DFT results

Calculations on TiGeSi4N8 (I-4) with PET-OMat-S (machine-learned potential) yield a formation energy from the elements of -0.90 eV atom⁻¹.
With HSE06@PBE, we obtain for HgIPZn (Pmm2, #25) (+2% (001) biaxial strain, out-of-plane dimension fixed) a theoretical minimum direct band gap of 1.996 eV.
With r²SCAN, we obtain for C₃NbTa₂ (Immm, #71) a density of 12.15 g cm⁻³, an average nearest-neighbour interatomic distance of 2.229 Å, a lattice parameter a of 3.162 Å, a lattice parameter b of 4.473 Å, a unit cell dimension c of 9.490 Å and a mean bond length between the Nb site and its 6 nearest neighbours of 2.249 Å.
With PBE, we obtain for Nb₅O₁₂ (C2, #5) ((100) plane strained biaxially by -0.8%) a strain energy per atom of 0.608 meV/atom and a direction-averaged in-plane stress σip (positive for tension) of -0.785 GPa.
With RPBE, we obtain for PbTa₂Zn (Pmmm, #47) a mean density of states in a window of roughly ±0.2 eV centred on EF of 0.576 states/eV per atom.
With PBEsol, we obtain for PdFe (P-6m2) a polycrystalline longitudinal sound velocity of 5.344 km s⁻¹, a polycrystalline shear wave velocity of 2.689 km s⁻¹ and a Debye temperature from elastic wave velocities of 379.6 K.
With r²SCAN, we obtain for theta-Ni₂Si (remark: doubtful: it includes the strain energy of another functional's geometry) a formation energy from the elements of -0.48 eV atom⁻¹. When Ni2Si (δ, orthorhombic, Pnma) is measured, the formation enthalpy is -33.6 kcal/mol.
Calculations on ordered Sn₀.₂₅Si₀.₇₅O₂ (Fmm2, #42) with PBE (remark: doubtful: it includes the strain energy of another functional's geometry) yield a formation energy from the elements of -2.25 eV atom⁻¹.
With PBEsol, we obtain for GeSiO4 (P21) (at 3 GPa) a me* of 0.51 m_0.
Calculations on ordered Ta₁.₅Nb₁.₅Sn (Pmm2, #25) with PBEsol yield a formation energy from the elements of -0.15 eV atom⁻¹.
With PBE+D3(BJ), we obtain for Al3In3N4P2 (Amm2) (remark: doubtful: the cells may differ in a second way, such as a distortion that only some of them made, so their differences needn't come from the stated change) a formation energy from the elements of -0.11 eV atom⁻¹.
Calculations on Td-WSe2 (Pmn21) with PBE+D3(BJ) yield a density of 9.258 g cm⁻³, an average nearest-neighbour interatomic distance of 2.548 Å, a lattice parameter a of 3.288 Å, a lattice parameter b of 5.910 Å, a unit cell dimension c of 12.62 Å and a mean bond length between the Se site and its 3 nearest neighbours of 2.572 Å. In the lab, WSe2 (2H, P63/mmc) shows a density of 9.4 g/cm³.
Calculations on AgAl3 (Cmmm) (on the lattice of CuAl3) with AM05 (remark: doubtful) yield an avg. Fermi velocity vF of 9.961 10⁵ m/s.
Calculations on Zn2STe (P-4m2) with LDA+U yield a lowest optical phonon frequency at Γ (imaginary shown as negative) of 76.06 cm^-1.
With LDA, we obtain for AsB₃NP (Cm, #8) (remark: doubtful: it includes the strain energy of another functional's geometry) a formation energy from the elements of -0.16 eV atom⁻¹.
With LDA, we obtain for IrNbO₈Ru₂ (Cmm2, #35) (ε = +2% along [001], all other strain components zero) an average nearest-neighbour interatomic distance of 1.959 Å, a minimum first-shell distance around Ru of 1.926 Å and a maximum first-shell bond length around ruthenium of 2.057 Å.